Q: What does r2SCAN on r2SCAN+rVV10 geometries give for a Hf atom (in Cl2HHfO2; bonded to 2 O and 2 Cl, and to 2 O of the surface) of the adsorbed product of the step O-HfCl3* + H2O2 → O-HfCl2(OOH)* + HCl (earlier: HfCl4 binds at O-H and loses Cl as HCl) on (101)-oriented α-cristobalite SiO₂ with a single-silanol surface concentration of 4.9 × 10¹⁴ cm⁻² (adsorbed at a surface density of 0.61 × 10¹⁴ per cm²) (remark: the product may have lower forms)?
A: The initial-state Bader charge of Hf (no core hole) is 2.53 e, the QTAIM charge of Hf in the presence of the core hole, including the hole's charge is 2.62 e and the increase in the adsorbate's Bader electron population with the core hole (an overestimate of the charge transfer) is 0.31.

Q: What does r2SCAN+rVV10 give for Hf single atom on a free-standing 1H-WS₂ monolayer with a single O-for-S substitution in the top S layer (relaxed adsorption configuration, approached from below)?
A: The Bader charge on the Hf atom is 1.44 e, the Hirshfeld-partitioned spin magnetization on Hf is 0.78 μ_B, the net spin moment is 2 μ_B, the closest Hf–S distance is 2.28 Å and the closest Hf–W distance is 2.74 Å.

Task: estimate the r2SCAN on r2SCAN+rVV10 geometries result for a surface Hf atom (bonded to 6 O, and to S of the adsorbate; 3.3 Å below the adsorbate-free surface's top heavy atom) beside intact adsorbed MeSH on amorphous HfO2 with 6.7 OH per nm² (coverage 0.84 per nm²) (remark: one small patch, and a learned potential made the glass).
Answer: initial-state Bader charge of Hf (no core hole) 2.60 e and QTAIM charge of Hf in the presence of the core hole, including the hole's charge 2.72 e

Task: estimate the r2SCAN on r2SCAN+rVV10 geometries result for a Hf atom (bonded to 4 Cl, and to 4 W of the surface) of intact adsorbed HfCl4 on bare W(110) (coverage 0.88 per nm²).
Answer: initial-state Bader charge of Hf (no core hole) 1.88 e, QTAIM charge of Hf in the presence of the core hole, including the hole's charge 1.46 e and increase in the adsorbate's Bader electron population with the core hole (an overestimate of the charge transfer) 1.23